## Sc₂AsTe [No. 166], Br_Te center, substituted fraction x = 1/7
rev-vdW-DF2 results
DOS near E_F (about ±0.4 eV): 0.503 states/eV per atom

## IrAg2CuAl4 [P3m1], Ni substituting for Ir, 1 in 4
vdW-DF results
DOS near E_F (about ±0.4 eV): 0.235 states/eV per atom

## ZrNiIr [No. 74]
DFT-LDA results
DOS near E_F (about ±0.4 eV): 1.014 states/eV per atom

## LaRuIrP₂ [No. 129], neutral Hᵢ center, 30-atom host supercell
DFT (PBEsol) results
DOS near E_F (about ±0.4 eV): 0.372 states/eV per atom

## Ti4TaNb3Ru8 [R-3m], W substituting for Ti (site 1 of 2), 25% W
r2SCAN+rVV10 results
DOS near E_F (about ±0.4 eV): 0.697 states/eV per atom

## Ca₂ScPt₇P₃ [No. 119]
r2SCAN+SOC results
DOS near E_F (about ±0.4 eV): 0.308 states/eV per atom

## Ca₂Pt₂Sn [No. 12], As_Sn center, substituted fraction x = 1/6
DFT (PBEsol) results
DOS near E_F (about ±0.4 eV): 0.440 states/eV per atom

## Ge₄Si₁₁C [No. 6], P_Si center (site 9 of 11), substituted fraction x = 1/22
GFN1-xTB (tight binding) results
DOS near E_F (about ±0.4 eV): 0.154 states/eV per atom